Simulation summary

We ran DFT-r2SCAN on Zr2(CN2)N2 [P-3m1] (species: N2) and found that its mean reaction energy for full N2 release is 3.38 eV per molecule and its relative mass loss Δm/m_0 on full N2 removal is 22.4 %.